Computed values

CoMn2S4 in No. 227; DFT-r2SCAN; main component V_zz of the EFG tensor at Co 0.00 ×10²¹ V/m²; main component V_zz of the EFG tensor at Mn 0.19 ×10²¹ V/m²; Mn quadrupolar asymmetry parameter η_Q 0.00; Mn quadrupolar coupling constant C_Q (absolute value) 1.52 MHz; position of the highest-frequency peak in the manganese NQR spectrum 0.455 MHz; main component V_zz of the EFG tensor at S 0.23 ×10²¹ V/m²
Y4MgS7 in No. 8; DFT-r2SCAN; main component V_zz of the EFG tensor at Mg -0.51 ×10²¹ V/m²; Mg quadrupolar asymmetry parameter η_Q 0.29; Mg quadrupolar coupling constant C_Q (absolute value) 2.46 MHz; position of the highest-frequency peak in the magnesium NQR spectrum 0.727 MHz
Sr3Rh7Cu2 in No. 166; DFT-r2SCAN; main component V_zz of the EFG tensor at Cu -3.42 ×10²¹ V/m²; Cu quadrupolar asymmetry parameter η_Q 0.00; Cu quadrupolar coupling constant C_Q (absolute value) 18.2 MHz; position of the highest-frequency peak in the copper NQR spectrum 9.10 MHz
LaYC3 in I213; DFT-r2SCAN; main component V_zz of the EFG tensor at La -11.5 ×10²¹ V/m²; La quadrupolar asymmetry parameter η_Q 0.00; La quadrupolar coupling constant C_Q (absolute value) 57.5 MHz; position of the highest-frequency peak in the lanthanum NQR spectrum 12.3 MHz; main component V_zz of the EFG tensor at Y -5.10 ×10²¹ V/m²; Y quadrupolar asymmetry parameter η_Q 0.00
C13H13NO2S in No. 2; r2SCAN+rVV10; main component V_zz of the EFG tensor at N -8.04 ×10²¹ V/m²; N quadrupolar asymmetry parameter η_Q 0.06; N quadrupolar coupling constant C_Q (absolute value) 3.97 MHz; position of the highest-frequency peak in the nitrogen NQR spectrum 3.03 MHz; main component V_zz of the EFG tensor at S -18.2 ×10²¹ V/m²; S quadrupolar asymmetry parameter η_Q 0.94
SrAg2InGa in Imm2; DFT-r2SCAN; main component V_zz of the EFG tensor at Sr -2.37 ×10²¹ V/m²; Sr quadrupolar asymmetry parameter η_Q 0.41; Sr quadrupolar coupling constant C_Q (absolute value) 17.5 MHz; position of the highest-frequency peak in the strontium NQR spectrum 2.87 MHz; main component V_zz of the EFG tensor at In 4.34 ×10²¹ V/m²; In quadrupolar asymmetry parameter η_Q 0.72
NaV2AsO8 in C2/m; DFT-r2SCAN; main component V_zz of the EFG tensor at Na -1.01 ×10²¹ V/m²; Na quadrupolar asymmetry parameter η_Q 0.70; Na quadrupolar coupling constant C_Q (absolute value) 2.53 MHz; position of the highest-frequency peak in the sodium NQR spectrum 1.36 MHz; main component V_zz of the EFG tensor at V 2.33 ×10²¹ V/m²; V quadrupolar asymmetry parameter η_Q 0.78
Pd4CuGaP in No. 123; DFT-r2SCAN; main component V_zz of the EFG tensor at Cu -1.03 ×10²¹ V/m²; Cu quadrupolar asymmetry parameter η_Q 0.00; Cu quadrupolar coupling constant C_Q (absolute value) 5.50 MHz; position of the highest-frequency peak in the copper NQR spectrum 2.75 MHz; main component V_zz of the EFG tensor at Ga -2.38 ×10²¹ V/m²; Ga quadrupolar asymmetry parameter η_Q 0.00
La3Cu2In3 in No. 189; DFT-r2SCAN; main component V_zz of the EFG tensor at La 2.42 ×10²¹ V/m²; La quadrupolar asymmetry parameter η_Q 0.77; La quadrupolar coupling constant C_Q (absolute value) 12.1 MHz; position of the highest-frequency peak in the lanthanum NQR spectrum 2.42 MHz; main component V_zz of the EFG tensor at Cu 4.45 ×10²¹ V/m²; Cu quadrupolar asymmetry parameter η_Q 0.00
NaHg2O2Br in P6222; DFT-r2SCAN; main component V_zz of the EFG tensor at Na 1.53 ×10²¹ V/m²; Na quadrupolar asymmetry parameter η_Q 0.15; Na quadrupolar coupling constant C_Q (absolute value) 3.85 MHz; position of the highest-frequency peak in the sodium NQR spectrum 1.93 MHz; main component V_zz of the EFG tensor at O -13.1 ×10²¹ V/m²; O quadrupolar asymmetry parameter η_Q 0.58
CsAg2ZrCl8 in No. 2; r2SCAN+rVV10; main component V_zz of the EFG tensor at Zr -3.43 ×10²¹ V/m²; Zr quadrupolar asymmetry parameter η_Q 0.22; Zr quadrupolar coupling constant C_Q (absolute value) 14.6 MHz; position of the highest-frequency peak in the zirconium NQR spectrum 4.34 MHz
HfTaMnFe in P4mm; DFT-r2SCAN; main component V_zz of the EFG tensor at Hf -2.80 ×10²¹ V/m²; Hf quadrupolar asymmetry parameter η_Q 0.00; Hf quadrupolar coupling constant C_Q (absolute value) 228 MHz; position of the highest-frequency peak in the hafnium NQR spectrum 48.9 MHz; main component V_zz of the EFG tensor at Ta 3.48 ×10²¹ V/m²; Ta quadrupolar asymmetry parameter η_Q 0.00
Nb2Rh3Pt3 in No. 47; DFT-r2SCAN; main component V_zz of the EFG tensor at Nb 0.34 ×10²¹ V/m²; Nb quadrupolar asymmetry parameter η_Q 0.68; Nb quadrupolar coupling constant C_Q (absolute value) 2.65 MHz; position of the highest-frequency peak in the niobium NQR spectrum 0.425 MHz
RbTlHfBr6 in No. 163; r2SCAN+rVV10; main component V_zz of the EFG tensor at Rb 1.75 ×10²¹ V/m²; Rb quadrupolar asymmetry parameter η_Q 0.00; Rb quadrupolar coupling constant C_Q (absolute value) 5.64 MHz; position of the highest-frequency peak in the rubidium NQR spectrum 2.82 MHz; main component V_zz of the EFG tensor at Tl 5.92 ×10²¹ V/m²; Tl quadrupolar asymmetry parameter η_Q 0.00
TlBrF2 in No. 12; r2SCAN+rVV10; main component V_zz of the EFG tensor at Tl 10.8 ×10²¹ V/m²; Tl quadrupolar asymmetry parameter η_Q 0.06; main component V_zz of the EFG tensor at Br -38.4 ×10²¹ V/m²; Br quadrupolar asymmetry parameter η_Q 0.22; Br quadrupolar coupling constant C_Q (absolute value) 287 MHz; position of the highest-frequency peak in the bromine NQR spectrum 144 MHz
LaSc2Ag2 in P4/mbm; DFT-r2SCAN; main component V_zz of the EFG tensor at La 11.9 ×10²¹ V/m²; La quadrupolar asymmetry parameter η_Q 0.00; La quadrupolar coupling constant C_Q (absolute value) 59.4 MHz; position of the highest-frequency peak in the lanthanum NQR spectrum 12.7 MHz; main component V_zz of the EFG tensor at Sc 2.21 ×10²¹ V/m²; Sc quadrupolar asymmetry parameter η_Q 0.04
SiAs2 (silicon diarsenide) in No. 62; r2SCAN+rVV10; main component V_zz of the EFG tensor at Si -0.74 ×10²¹ V/m²; Si quadrupolar asymmetry parameter η_Q 0.79
C2H8CdCl3N in No. 14; r2SCAN+rVV10; main component V_zz of the EFG tensor at N -1.35 ×10²¹ V/m²; N quadrupolar asymmetry parameter η_Q 1; N quadrupolar coupling constant C_Q (absolute value) 0.667 MHz; position of the highest-frequency peak in the nitrogen NQR spectrum 0.667 MHz; main component V_zz of the EFG tensor at Cd 3.47 ×10²¹ V/m²; Cd quadrupolar asymmetry parameter η_Q 0.61
Ag3ScCl6 in No. 148; DFT-r2SCAN; main component V_zz of the EFG tensor at Sc 0.032 ×10²¹ V/m²; Sc quadrupolar asymmetry parameter η_Q 0.00; Sc quadrupolar coupling constant C_Q (absolute value) 0.171 MHz; position of the highest-frequency peak in the scandium NQR spectrum 0.037 MHz; main component V_zz of the EFG tensor at Cl 5.59 ×10²¹ V/m²; Cl quadrupolar asymmetry parameter η_Q 0.96
MoP2O8 in P21212; r2SCAN+rVV10; main component V_zz of the EFG tensor at Mo -8.17 ×10²¹ V/m²; Mo quadrupolar asymmetry parameter η_Q 0.23; Mo quadrupolar coupling constant C_Q (absolute value) 4.35 MHz; position of the highest-frequency peak in the molybdenum NQR spectrum 1.29 MHz; main component V_zz of the EFG tensor at P -6.11 ×10²¹ V/m²; P quadrupolar asymmetry parameter η_Q 0.51
LaRu2P in No. 63; DFT-r2SCAN; main component V_zz of the EFG tensor at La -2.83 ×10²¹ V/m²; La quadrupolar asymmetry parameter η_Q 0.97; La quadrupolar coupling constant C_Q (absolute value) 14.1 MHz; position of the highest-frequency peak in the lanthanum NQR spectrum 2.72 MHz; main component V_zz of the EFG tensor at P -1.60 ×10²¹ V/m²; P quadrupolar asymmetry parameter η_Q 0.72
Zr5Ru4Rh in P4/mmm; DFT-r2SCAN; main component V_zz of the EFG tensor at Rh -2.06 ×10²¹ V/m²; Rh quadrupolar asymmetry parameter η_Q 0.00
Y3Te2S in P-3m1; r2SCAN+rVV10; main component V_zz of the EFG tensor at Te 5.61 ×10²¹ V/m²; Te quadrupolar asymmetry parameter η_Q 0.00; main component V_zz of the EFG tensor at S -1.28 ×10²¹ V/m²; S quadrupolar asymmetry parameter η_Q 0.00; S quadrupolar coupling constant C_Q (absolute value) 2.15 MHz; position of the highest-frequency peak in the sulfur NQR spectrum 1.08 MHz
LaAg in Cmcm; DFT-r2SCAN; main component V_zz of the EFG tensor at La -4.05 ×10²¹ V/m²; La quadrupolar asymmetry parameter η_Q 0.79; La quadrupolar coupling constant C_Q (absolute value) 20.2 MHz; position of the highest-frequency peak in the lanthanum NQR spectrum 4.03 MHz; main component V_zz of the EFG tensor at Ag -6.45 ×10²¹ V/m²; Ag quadrupolar asymmetry parameter η_Q 0.92